Computed values

Measurements on Li (Im-3m) find a band gap of 0 eV (bcc, a metal, no gap). body-centered cubic Li was studied in HSE12s, where its calculated band gap equals 0.0 eV.
Ba3CaS4 in Cmmm was studied in SevenNet-l3i5 (machine-learned potential), where its formation energy equals -2.1 eV/atom.
Within DSH, In2GeI4 in C2/m (using the In2SnI4 cell parameters) is found to have a calculated band gap of 2.3 eV.
CuInSiO4 in Imma was studied in MACE-MPA-0 (machine-learned potential), where its bulk modulus equals 126 GPa.
Within HSE06, SrScAgS3 in Cmcm is found to have an electron effective mass of 0.73 m_e.
AgCu2Al in I4/mmm was studied in LDA, where its density of states within about 0.2 eV of the Fermi level equals 0.296 states/eV per atom and its mean Fermi velocity equals 10.30 10⁵ m/s.
SrZnCuGe2 in I-4m2 was studied in r2SCAN, where its resistivity times mean free path, ρλ (along c) equals 23.50 10⁻¹⁶ Ω m².
orthorhombic BaSi2 in Pnma (-3% uniaxial strain along [010]) was studied in r2SCAN, where its longest distance from Ba to its first shell of neighbours equals 4.020 Å and its mean transverse strain equals 1.004 %.